WRhCd2 intermetallic (space group No. 225); MACE-MPA-0 (machine-learned potential); lowest optical phonon at the zone centre (negative if imaginary): 48.12 cm⁻¹
Sr3Hf2ZrO9 (strontium hafnium zirconium oxide) (space group No. 123), (001) biaxial strain, ε = +1.5%; r2SCAN; volume: 14.3 Å³ per atom